Computed values

Formula & Symmetry & Functional & Result \\
\hline
Gd3MoO7 & Pnma & r²SCAN+U & volume 14 Å³ per atom \\
cesium tetrabromomanganate(II) & Pnma, No. 62 & r²SCAN+U+rVV10 & elastic constant (C11) 29.7 GPa; elastic constant (C12) 8.7 GPa; elastic constant (C13) 8.6 GPa; elastic constant (C22) 24.2 GPa; elastic constant (C23) 7.3 GPa; elastic constant (C33) 18.8 GPa \\
BaPdZnSb2 & P4/nmm & r²SCAN+rVV10 & interband ε2 (0.5 eV) 58; interband ε2 (0.75 eV) 30; interband ε2 (1 eV) 20; interband ε2 (1.25 eV) 16; interband ε2 (1.5 eV) 11; interband ε2 (2 eV) 11 \\
Ge2 Ni1 Rh1 & Pmc2$_1$, No. 26 & r²SCAN & permittivity at 633 nm (ε1) 9.5; permittivity at 633 nm (ε2) 22 \\
CsCr2SnO8 & C2/m & r²SCAN+U & formation energy -1.8 eV per atom \\
VCr3As4 & P2/m & r²SCAN & site moments (V) -1.90 μB \\
Co3 H8 N22 & P2$_1$/c, No. 14 & r²SCAN & calculated least direct gap 1.26 eV \\
Ag1 Br5 Np1 & C2/c, No. 15 & r²SCAN+U & electrons per atom (filled shells, Ag 4d) 9.9; band centre from the valence band top (filled shells, Ag 4d) -1.80 eV; electrons per atom (filled shells, Np 6d) 2.2; electrons per atom (filled shells, Np 5f) 3.8; band centre from the valence band top (filled shells, Np 5f) -1.41 eV; electrons per atom (filled shells, Br 4p) 5.3 \\